Simulation summary

According to GGA-PBEsol, orthorhombic AgPd8Zn2 in No. 71 has a lowest zone-center optical phonon frequency (negative if imaginary) of 58.78 cm⁻¹. According to r²SCAN+D3(BJ)-ATM, the V_{Cu}^0 defect in tetragonal CuSi3Sr in No. 107 (25-site supercell) has a N(E) within ~0.4 eV of EF of 0.252 states/eV per atom. According to r²SCAN, the (100) surface of tetragonal AgCuGe2La in No. 119 (film 8.5 angstroms in thickness) has an average nearest-neighbor distance ⟨dNN⟩ of 2.613 Å, a slab thickness between the outermost nuclei of 6.589 Å and a smallest interatomic separation of 2.412 Å. At the BEEF-vdW level, the Ce_{Ta} defect (site 2 of 2) in 6R-tantalum(IV) sulfide (1-in-8 replacement) shows a substitution energy E_sub of 0.09 eV. At the r²SCAN level, Sr4Al2Ge2BiAs in Pm shows an avg. NN distance (As) of 2.373 Å and an avg. NN distance (Bi) of 2.638 Å. According to LDA, the V_{As}^0 defect in orthorhombic As2GaIn3N2 in No. 38 (32-site supercell) has a N(E) within ~0.4 eV of EF of 0.196 states/eV per atom. According to PET-OMAD-S (machine-learned potential), Hf2Zr3Al in Amm2 has a G_VRH of 49.27 GPa, an isotropic Young's modulus in the Voigt–Reuss–Hill (VRH) scheme of 126.7 GPa, a highest zone-center phonon frequency of the computed cell of 257.4 cm⁻¹, an alloy formation enthalpy from the P-62m parent compounds Hf5Al and Zr5Al of -6.179 meV/atom, a Poisson's ratio (Hill) of 0.285 and an isotropic aggregate VP of 4.350 km/s. According to r²SCAN+D3(BJ)-ATM+SOC, a neutral C interstitial in Pd6Sn2P in P31m (27-atom cell) has a N(E) within ~0.4 eV of EF of 0.333 states/eV per atom. At the HSE level, monoclinic CdFrI3 in No. 12 shows an atomic volume of 52.0 Å³ per atom. According to optPBE-vdW, the Pt_{Ag} defect in tetragonal AgAu5 in No. 123 (1-in-4 replacement) has a substitution energy E_sub of 0.13 eV. At the GGA-PBEsol level, the B_{N} defect (next to 3 Nb and 3 Zr) in hexagonal HfN4Nb2Zr in No. 187 (1-in-16 replacement) shows a substitution energy E_sub of 2.30 eV. At the GGA-PBEsol level, the Al_{Hg} defect (site 2 of 2) in tetragonal GeHg2Te4 in No. 82 (1-in-10 replacement) (remark: doubtful) shows a substitution energy E_sub of -0.52 eV.